DFT results

| Crystal | System | Method | Remark | Result |
|---|---|---|---|---|
| bare C54-TiSi2(001) | surface Ti atom (bonded to 8 Si, and to F of the adsorbate; 0.1 Å above the adsorbate-free surface's top heavy atom; one of 2 alike) beside intact adsorbed TiF4, coverage 0.64 per nm² | r2SCAN on r2SCAN+rVV10 geometries | the thin slab distorts; the surface is metastable, as it has a lower form | ground-state Bader charge of Ti 1.42 e; Bader charge of Ti with the core hole (hole charge included) 1.01 e |
| TiN(111) with a complete NH monolayer at the would-be N positions | Ti atom (in C9H21O3Ti; bonded to 3 O, and to N of the surface) of the adsorbed product of the step N-H* + Ti(OiPr)4 → N-Ti(OiPr)3* + iPrOH, adsorbed at an areal density of 1.08/nm² | r2SCAN on r2SCAN+rVV10 geometries | an idealized termination; the product may have lower forms | ground-state Bader charge of Ti 2.16 e; Bader charge of Ti with the core hole (hole charge included) 1.83 e; change in adsorbate Bader electron population from the ground state to the core-hole state (overestimates electron transfer) 1.15 |